Simulation summary

At the r²SCAN level, a substitutional antimony impurity adjacent to a carbon interstitial defect in Si (charge -1, Cs symmetry, local vibrational mode: the 2nd highest of 3) shows a ν<sub>harm</sub> of 851 cm⁻¹, a harmonic frequency calculated in the 64-atom host supercell with one k-point of 840 cm⁻¹, an ω<sub>harm</sub> (¹²C → ¹³C at the defect's C) of 826 cm⁻¹ and a harmonic vibrational frequency with silicon-30 substituted for silicon-28 at a site 1.79 Å from the defect's carbon atom of 847 cm⁻¹.